| Formula | Symmetry | Case | Method | Remark | Result |
|---|---|---|---|---|---|
| beta-Ga2O3 | C2/m | Ca on Ga's site next to a vacancy of O, on the Ga site with 4 O neighbours at a mean 1.84 Å and the O site with 3 Ga neighbours at a mean 1.91 Å, net spin 1 μB at charge +2 and 0 μB at charge +1, in a metastable form at charge +1 | DD-r2SCAN | the host also self-traps holes; such barriers missed their lab check, and real ones can be far lower | classical hole capture barrier at charge +1 from the configuration coordinate diagram 0.00 eV; Eb (Marcus), hole capture, q = +1 0.00 eV |
| a-SiO2 surface at a free OH coverage of 1.4 per nm² | - | one impact of a neutral 25 eV O atom, incident along the normal, aimed at a point 0.1 Å from the highest Si atom, on a line that passes 1.28 Å from O at the top and 1.96 Å from H 0.1 Å above the top, slab at 0 K | PBEsol molecular dynamics | not checked against measurements; one trajectory, not a mean; a learned potential made the glass | maximum depth d_max of O below the topmost host atom (negative above it) -0.13 Å; maximum energy imparted to any substrate atom 14.30 eV |
| Si(100)-2×1 surface saturated with H–Si–Si–NH2 dimers, all oriented the same way within a row | - | Si atom (in SiH3; bonded to 3 H, and to Si of the surface) of reacted Si2H6 (split into H5NSi (with NH2 from the slab, with no bond to the surface) and SiH3 (on Si)), adsorbed at a surface density of 0.85 × 10¹⁴ per cm² | r2SCAN ΔSCF on r2SCAN+rVV10 geometries | not checked against measurements; other products may be lower | Si 2p3/2 core-level shift with respect to Si bound to 3 H and another Si in gaseous Si2H6 -2.34 eV; initial-state Si 2p3/2 binding energy shift with respect to Si bound to 3 H and another Si in gaseous Si2H6 -0.34 eV; final-state contribution to the Si 2p3/2 core-level shift relative to Si bonded to 3 H and Si in gas-phase Si2H6 -2.00 eV |
| MgF2(110) | - | ligand transfer F* + GaCl3 → Cl* + GaFCl2, which hands Cl to a top Mg atom (originally bonded to 5 F), 1.58 nm² cell | ωB97M-V//r2SCAN+rVV10 | not checked against measurements | E_ads before reaction (negative = bound) -1.77 eV |
| gas-phase silylation reaction MoO2I2 + Si2Cl6 → MoO2(SiCl3)I + SiCl3I | - | - | PBE0-D3(BJ)//ωB97X-D3(BJ) | not checked against measurements; a species has a lower, rearranged form | enthalpy of reaction at 298 K 50.3 kJ/mol |
| Al-site Ru in the Σ5 (210)/[001] symmetric tilt GB of RuAl with the CsCl structure | - | 0.84 solute atoms/nm² | LDA + Landauer transport | the same calculation in r2SCAN missed its lab check on pure metals' clean boundaries; what a magnetic solute adds depends strongly on the functional; the functionals differ on the solute's moment; may not be converged; its magnetic state is unsure | ΔRA relative to the clean boundary 0.080 fΩ m²; areal resistance 1.76 fΩ m²; ⟨R⟩, average electron reflection probability 70.2 %; Landauer conductance per unit cross-sectional area 0.3988 ×10¹⁵ S/m² |
| ZrF4 bulk phase | C2/c | etch reaction ZrF4(s) + CH3COOH(g) → ZrF3(CH3COO)(g) + HF(g) | HSE06-D3(BJ)//r2SCAN+rVV10 | only r2SCAN+rVV10 has a lab check's verdict | total reaction energy per atom removed 2.40 eV |
| reaction Ru(acac)2(CO)2* + O* → Ru(acac)(CO)2* + CH3C(O)2CHC(CH3)O* on Ru(0001) precovered with 7.5 O per nm² | - | 1.59 nm² cell, acac: acetylacetonate | harmonic transition-state theory on optB88-vdW//rev-vdW-DF2 | the same calculation in rev-vdW-DF2 missed its lab check on clean surfaces' barriers; the barrier may be too low, as DFT didn't follow the whole path; DFT didn't follow the whole path; may be too fast, as any rise to the separated fragments isn't counted | log10 of the site-normalized forward rate constant in s⁻¹ at unit coverages, 200 °C -11.5; log10 of the site-normalized forward rate constant in s⁻¹ at unit coverages, 300 °C -7.3; log10 of the site-normalized forward rate constant in s⁻¹ at unit coverages, 400 °C -4.2 |